Y2Ir4GeSi3 in P-4m2 by r2SCAN+SOC → mean density of states in a window of roughly ±0.4 eV centred on EF 0.419 states/eV per atom